| compound | space group | method | permittivity at 633 nm (ε1) | permittivity at 633 nm (ε2) |
|---|---|---|---|---|
| Mg3In5 | I4/mmm, #139 | DFT (r2SCAN) | -35 | 22 |
| NbMn3Rh4 | P4/mmm, #123 | DFT (r2SCAN) | 0.31 | 27 |
| Ni6Cu2N | Fm-3m | DFT (r2SCAN) | -3.1 | 18 |
| La3RhIn3Ge2 | P-62m, #189 | DFT (r2SCAN) | 7.2 | 27 |
| ZrAuGa | P-6m2 | DFT (r2SCAN) | 12 | 27 |
| Ru4Al3Ge | Pmmm, #47 | DFT (r2SCAN) | 1.0 | 4.0 |
| Pd2Pt6In | C2/m, #12 | DFT (r2SCAN) | -16 | 20 |
| C14 ErMg2 | - | DFT (r2SCAN) | -3.7 | 8.8 |
| Li2NbO3 | Immm, #71 | DFT (r2SCAN) | 0.82 | 0.25 |
| SrLaPd4In2 | P-6m2, #187 | DFT (r2SCAN) | -3.2 | 9.1 |
| Zn7Ga | Fm-3m, #225 | DFT (r2SCAN) | -36 | 5.6 |
| TiMnP | P-62m, #189 | DFT (r2SCAN) | 1.3 | 23 |